* Sc3AlN4 [R-3m], +2% (0001) biaxial strain, out-of-plane dimension fixed: DFT-PBEsol mean nearest-neighbor separation 2.204 Å, minimum first-shell coordination distance d_min of Sc 2.235 Å, distance from Sc to its farthest first-shell neighbor 2.241 Å
* Mg3CdO4 [C2/m], keeping the Mg3ZnO4 lattice: DFT-r2SCAN mean nearest-neighbor separation 2.051 Å, mean Cd-site bond distance (CN = 6) 2.223 Å
* L12 VPt3, +2% strain along [111], no Poisson relaxation: DFT-r2SCAN mean nearest-neighbor separation 2.756 Å, minimum first-shell coordination distance d_min of Pt 2.756 Å, distance from Pt to its farthest first-shell neighbor 2.793 Å
* Cs2LiInF6 [P-3m1], +0.75% shear strain between [11-20] and [0001]: DFT-HSE06 mean nearest-neighbor separation 2.293 Å, minimum first-shell coordination distance d_min of Cs 3.172 Å, distance from Cs to its farthest first-shell neighbor 3.232 Å
* InScO3 [P63/mmc], on the lattice of InGaO3: DFT-PBEsol mean nearest-neighbor separation 2.013 Å, mean Sc-site bond distance (CN = 5) 1.966 Å
* RbSrTlCl6 [P312], on the lattice of CsSrTlCl6: DFT-r2SCAN mean nearest-neighbor separation 2.754 Å, mean Rb-site bond distance (CN = 6) 3.473 Å
* MgMoNi2C [P4/mmm], keeping the MgFeNi2C lattice: DFT-PBEsol mean nearest-neighbor separation 2.027 Å, mean Mo-site bond distance (CN = 2) 1.852 Å
* W2TiSe4Te2 [P3m1], keeping the W2CrSe4Te2 lattice: r2SCAN+rVV10 mean nearest-neighbor separation 2.602 Å, mean Ti-site bond distance (CN = 6) 2.730 Å
* CsKAgSb [P21/m], -3.6% (001) biaxial strain, out-of-plane dimension fixed: DFT-HSE06 mean nearest-neighbor separation 3.166 Å, minimum first-shell coordination distance d_min of Cs 3.730 Å, distance from Cs to its farthest first-shell neighbor 4.118 Å
* GaAl2P3 [Immm], keeping the GaAl2As3 lattice: DFT-r2SCAN mean nearest-neighbor separation 2.606 Å, mean P-site bond distance (CN = 6) 2.646 Å
* Y3GaN [Pm-3m], +1.6% uniaxial strain along [001], other dimensions held: DFT-r2SCAN mean nearest-neighbor separation 2.572 Å, minimum first-shell coordination distance d_min of Ga 3.349 Å, distance from Ga to its farthest first-shell neighbor 3.376 Å
* Au2SiS3 [Cc], keeping the Au2GeS3 lattice: DFT-PBEsol mean nearest-neighbor separation 2.214 Å, mean Si-site bond distance (CN = 4) 2.194 Å
* CaScZn4 [F-43m], on the lattice of CaYZn4: DFT-r2SCAN mean nearest-neighbor separation 2.866 Å, mean Sc-site bond distance (CN = 16) 3.229 Å
* AuBiOSe [Cmme], keeping the AuBiOS lattice: DFT-r2SCAN mean nearest-neighbor separation 2.404 Å, mean Se-site bond distance (CN = 2) 2.473 Å
* AgGaTe2 [P3m1], keeping the InGaTe2 lattice: r2SCAN+rVV10 mean nearest-neighbor separation 2.629 Å, mean Ag-site bond distance (CN = 4) 2.705 Å
* MnRh2Ga [Fm-3m], +1.5% strain along [001], no Poisson relaxation: DFT-r2SCAN mean nearest-neighbor separation 2.620 Å, minimum first-shell coordination distance d_min of Mn 2.620 Å, distance from Mn to its farthest first-shell neighbor 2.620 Å
* Al3N2P [P3m1], shear strain of +3% between the [0001] and [11-20] directions: DFT-r2SCAN mean nearest-neighbor separation 1.963 Å, minimum first-shell coordination distance d_min of N 1.887 Å, distance from N to its farthest first-shell neighbor 1.998 Å
* CdY4Se7 [Cm], on the lattice of MgY4Se7: DFT-PBEsol mean nearest-neighbor separation 2.775 Å, mean Cd-site bond distance (CN = 6) 2.788 Å
* CoCuAl [I4mm], -3.6% uniaxial strain along [110], other dimensions held: DFT-r2SCAN mean nearest-neighbor separation 2.375 Å, minimum first-shell coordination distance d_min of Cu 2.426 Å, distance from Cu to its farthest first-shell neighbor 2.842 Å
* Cd4ZnS4Se [R3m], +3.6% (0001) biaxial strain, out-of-plane dimension fixed: DFT-r2SCAN mean nearest-neighbor separation 2.539 Å, minimum first-shell coordination distance d_min of Zn 2.358 Å, distance from Zn to its farthest first-shell neighbor 2.578 Å
* V3Ag [Cmmm], keeping the V3Zn lattice: DFT-r2SCAN mean nearest-neighbor separation 2.527 Å, mean Ag-site bond distance (CN = 14) 2.817 Å
* Au3BiSe4 [C2/m], on the lattice of Ag3BiSe4: DFT-PBEsol mean nearest-neighbor separation 2.627 Å, average Au-site bond length (first coordination sphere) 2.665 Å
* MnP-type WP [Pnma], +4.5% biaxial strain in the (001) plane, other dimensions held: DFT-r2SCAN mean nearest-neighbor separation 2.489 Å, minimum first-shell coordination distance d_min of W 2.489 Å, distance from W to its farthest first-shell neighbor 2.640 Å
* Rb2GaH5 [I4mm], keeping the Rb2AuH5 lattice: DFT-PBEsol mean nearest-neighbor separation 1.993 Å, mean Ga-site bond distance (CN = 4) 1.708 Å